| formula | symmetry | system | method | remark | result |
|---|---|---|---|---|---|
| trigonal MoSSe | P3m1, No. 156 | bromine incorporated on the selenium sublattice (BrSe) (site 3 of 4), 25% Br | PBE+D3(BJ) | - | cell parameter a 3.204 Å; c-axis length 25.25 Å; average distance from the dopant site to its 3 nearest neighbors 2.689 Å; lattice volume change on a per-atom basis 1.322 % |
| rhombohedral In2Ga2As3Sb | R3m, No. 160 | silicon incorporated on the gallium sublattice (SiGa) (site 2 of 2), 1 in 8 | r²SCAN | doubtful: it includes the strain energy of another functional's geometry | energy of substitution 1.46 eV |
| hexagonal PbHgSeTe | P63mc, No. 186 | - | PBE+D3(BJ) | - | cell parameter a 4.400 Å; c-axis length 16.81 Å; density 7.242 g cm⁻³; ⟨d_NN⟩ 2.813 Å; mean spacing of neighbouring layers 8.403 Å |
| trigonal Ge2SiC | P3m1, No. 156 | neutral germanium on the carbon site (GeC), 36-atom cell | LDA | - | mean density of states in a window of roughly ±0.4 eV centred on E_F 0.134 states/eV per atom |
| WTeMo2O12 | P4 | - | PBEsol | - | formation energy per atom -1.72 eV per atom |
| TiGeSi | Fdd2 | (010) surface, 10.8 Å film | PBEsol | - | E_surf 1.94 J/m2 |
| (11-20)-oriented rhombohedral CaMgS2 surface | R-3m, No. 166 | 7.7 Å film | PBE | doubtful: it includes the strain energy of another functional's geometry | E_surf 0.87 J/m2 |
| spinel Y2MgS4 | Fd-3m | - | PET-OMat-S+D3(BJ) (machine-learned potential) | - | G_Hill 23.91 GPa; Young's modulus (Voigt–Reuss–Hill average) 63.97 GPa; elastic modulus C11 85.01 GPa; elastic modulus C12 55.99 GPa; elastic modulus C44 33.42 GPa; Voigt-Reuss-Hill Poisson ratio ν_VRH 0.338 |
| cubic LiPdAl2 | Fm-3m, No. 225 | - | rSCAN | - | mean density of states in a window of roughly ±0.4 eV centred on E_F 0.203 states/eV per atom |
| monoclinic TaNbO5 | P21/m, No. 11 | neutral tantalum on the niobium site (TaNb), 28-atom cell | PBE | - | average outward relaxation of the first-neighbor shell around the defect -0.003 Å; max. displacement of host atoms 0.042 Å |
| (010)-oriented monoclinic SiSn surface | Cm, No. 8 | 8.4 Å film, hydrogen-capped | PBEsol | - | ionization potential 4.55 eV |
| (010)-oriented orthorhombic Hf3CN2 surface | Immm, No. 71 | 4.6 Å film | PBE | - | E_surf 1.70 J/m2 |